Computed values

Compound	Method	Al-Si internuclear separation (center-ligand) [Å]	Central Al atomic charge from intrinsic atomic orbitals [e]	QTAIM atomic charge q(Al) at the central atom [e]
gaseous Al(SiMe3)3	PBE0-D3(BJ)	2.473	0.16	1.82